monoclinic Ga$_{2}$O$_{3}$, Ga-site Li complexed with Ga-site Ti, charge +1, spin 1, on the Ga site with 4 O at a mean 1.84 Å and the Ga site with 6 O at a mean 2.00 Å, about C1 symmetry, nucleus: Ga with 4 O at 1.82 to 1.89 Å, 4.73 Å from the atom with the most spin by PBEsol on HSE06 geometries => C$_{Q}$(⁶⁹Ga) 16.7 MHz, integrated spin magnetization in the atom's Voronoi volume -0.004 electrons
wurtzite GaN (#186), Ga-site Mg complexed with Ga-site Mn, charge -1, spin 2, about Cs symmetry, nucleus: Ga with 4 N at 1.93 to 1.95 Å, 3.18 Å from the atom with the most spin, mean of 2 alike by PBEsol on HSE06 geometries => C$_{Q}$(⁶⁹Ga) -3.56 MHz, integrated spin magnetization in the atom's Voronoi volume 0.013 electrons